- gaseous Au(OH)⁺, doublet, cation of: hydroxogold: ωB97X-D3(BJ) R_Au–O 2.026 angstrom